formula & space group & system & method & nearest-neighbor distance averaged over all atoms [Å] & film thickness measured between the outermost atomic centers [Å] & separation of the closest pair of atoms [Å] \\
\hline
CaPd2GaGe & P4/nmm & (100) surface, 6.2 Å film & r2SCAN & 2.599 & 4.450 & 2.420 \\